First-principles data

r2SCAN+SOC predicts that the (010) surface plane of TiTaSi4 in Amm2 (5.3 Å thick layer) has a density of states within about 0.2 eV of the Fermi level of 0.585 states/eV per atom.
DFT (LDA) predicts that the (010) surface plane of Zr3TiN2 in Amm2 (3.8 Å thick layer) has a density of states within about 0.2 eV of the Fermi level of 0.892 states/eV per atom.
DFT (LDA) gives a sheet of TiMoSe4 in Pmma (2 layers) a density of states within about 0.2 eV of the Fermi level of 0.567 states/eV per atom.
DFT-PBE predicts that Si2CGe in R3m has a density of states within about 0.2 eV of the Fermi level of 0.126 states/eV per atom.
DFT-r2SCAN gives the (010) surface of Hf2ZrTiN4 in C2/m (6.3 Å film) a density of states within about 0.2 eV of the Fermi level of 0.497 states/eV per atom.
DFT-r2SCAN gives the (10-10) surface plane of C14 Laves phase Mg2Cu3Si (12.9 Å thick layer) a density of states within about 0.2 eV of the Fermi level of 0.272 states/eV per atom.
RPBE predicts that a sheet of HfTe2 in P-3m1 (3 layers) has a density of states within about 0.2 eV of the Fermi level of 0.266 states/eV per atom.
DFT-PBEsol predicts that a (10-10) surface slab of Sc2In (~9 Å thick) has a density of states within about 0.2 eV of the Fermi level of 0.990 states/eV per atom.
DFT-PBEsol predicts that the (10-10) surface of hcp Ru in P63/mmc (4.6 Å film) has a density of states within about 0.2 eV of the Fermi level of 1.413 states/eV per atom.
DFT-PBEsol predicts that the (001) surface of PdSe2 in Pa-3 (12.5 Å film) has a density of states within about 0.2 eV of the Fermi level of 0.463 states/eV per atom.
DFT (LDA) predicts that the (10-10) surface plane of Ag3In in P-3m1 (10.4 Å thick layer) has a density of states within about 0.2 eV of the Fermi level of 0.292 states/eV per atom.
DFT-PBEsol gives the (010) surface plane of CaSn in Cmcm (11.5 Å thick layer) a density of states within about 0.2 eV of the Fermi level of 0.471 states/eV per atom.
DFT (LDA) predicts that the (110) surface plane of D03 Fe3Al (8.1 Å thick layer) has a density of states within about 0.2 eV of the Fermi level of 1.043 states/eV per atom, a spin polarisation near the Fermi level of -45.33 % and a largest spin moment on one atom of 2.384 μB.
DFT-r2SCAN predicts that the (10-10) surface plane of V2AlC MAX phase in P6_3/mmc (10.0 Å thick layer) has a density of states within about 0.2 eV of the Fermi level of 0.702 states/eV per atom.
revPBE predicts that the (100) surface plane of AgCu2Sn in Pmn2_1 (4.4 Å thick layer) has a density of states within about 0.2 eV of the Fermi level of 0.412 states/eV per atom.
DFT-r2SCAN gives NbWCN in P3m1 a density of states within about 0.2 eV of the Fermi level of 0.114 states/eV per atom.